SbAs3Te6 (P2_1/m) by revTPSS => calculated band gap Eg 0.4 eV
TiLiNaTeO6 (R3) by HSE06+BSE => binding energy of the lowest Q = 0 exciton 1.129 eV, optical gap (lowest bright exciton) 3.666 eV, strong-absorption edge at α = 10 × 10⁴ cm⁻¹ 3.787 eV, optical reflectance for 589 nm light 12.01 %, 589 nm refractive index 2.061
disodium hexafluorotitanate (P-31m) by r2SCAN => calculated direct gap Eg,dir 5.480 eV
ZrSi5Ge6 (P3m1) by MS2 => DOS within ~0.4 eV of EF 0.211 states/eV per atom
BiSn4Au2Ni6Sb (P1) by r2SCAN => calculated band gap Eg 0.0 eV
CoNiCu4Al4 (Cm) by PET-OMat-S (machine-learned potential) => heat of formation -0.2 eV atom⁻¹
CHF3 (P63), at 3 GPa by LDA (remark: doubtful) => electron effective mass 4.14 m_e
Ru5Co4 (I4/mmm), ε_[110] = +2%, uniaxial by r2SCAN => DOS within ~0.2 eV of EF 1.192 states/eV per atom, total energy per atom referenced to zero strain 5.088 meV/atom, uniaxial stress (+ tensile, − compressive) 6.828 GPa
Fe2PdTe4 (C2/m), FM configuration by LDA (VWN) => magnetic moment 0.3 Bohr magnetons per atom
PbKF3 (Pm-3m) by PBEsol => stiffness matrix element C44 6.16 GPa, polycrystalline Poisson's ratio ν (Hill average) 0.351, polycrystalline longitudinal elastic wave velocity vl 3.711 km s⁻¹, speed of sound (shear waves, polycrystal) 1.780 km s⁻¹, Debye temperature ΘD from the average sound velocity 214.0 K
ZrBaN2 (P4/nmm) by TASK => directional harmonic mean hole mass ⟨1/mh*⟩⁻¹ 0.679 m_e
copper thiochromite (I4_1/amd), +2% biaxial (001) strain at constant perpendicular cell length by PBEsol (remark: doubtful) => total energy per atom referenced to zero strain 8.593 meV/atom
RhBaRbF6 (F-43m) by LDA (remark: without LO-TO splitting) => top zone-centre optical mode 569 1/cm
InCoFe (P6_3/mmc) by MACE-MPA-0 (machine-learned potential) => average volume per atom 15 Å³/atom
TiScPbBaO6 (F-43m) by HSE06 (remark: without LO-TO splitting) => top zone-centre optical mode 763 1/cm
SrMg2Ag2 (I4/mmm) by PBEsol => average volume per atom 24 Å³/atom
Ir5Sc4Y (P4/mmm), (001) in-plane biaxial strain of +2.4% by BEEF-vdW (remark: doubtful: the k-mesh, or the interpolation on it, may be too coarse) => total energy per atom referenced to zero strain 14.62 meV/atom, average in-plane stress (tensile positive) 4.419 GPa
W2Mo (Cmcm), +2.4% biaxial strain in the (001) plane, other dimensions held by r2SCAN => ⟨dNN⟩ 2.761 Å, d_min(Mo–first shell) 2.761 Å, distance from molybdenum to the furthest atom in its first coordination sphere 2.809 Å
Ga2NiMg6 (P-62m) by PBEsol => GH 28.63 GPa, aggregate Young's modulus Y (VRH) 72.64 GPa, stiffness matrix element C11 102.0 GPa, stiffness matrix element C12 35.91 GPa, stiffness matrix element C13 35.81 GPa, stiffness matrix element C33 63.63 GPa
FeAsP (P2/m) by mBJ => calculated direct gap Eg,dir 0.942 eV
ZnNi2Y (Pmma) by r2SCAN => average volume per atom 16 Å³/atom
AlZnRhIr (P4_2/mmc) by HSE06 (remark: doubtful: it includes the strain energy of another functional's geometry) => relative energy E_rel (reference: F-43m ordering) 15.50 meV/atom
KYZnCl6 (P312) by PBEsol => GH 7.01 GPa, aggregate Young's modulus Y (VRH) 18.52 GPa, stiffness matrix element C11 38.24 GPa, stiffness matrix element C12 19.75 GPa, stiffness matrix element C13 12.06 GPa
K3RbMgP2 (R3m) by PET-MAD-S 1.6 (machine-learned potential) (remark: without LO-TO splitting) => top zone-centre optical mode 468 1/cm